Within vdW-DF3-opt2, the (111) Y₂Ni₆B surface [Fm3̄m] (4.5 Å film) (remark: doubtful: it includes the strain energy of another functional's geometry) is found to have a surface energy of 1.56 J m⁻².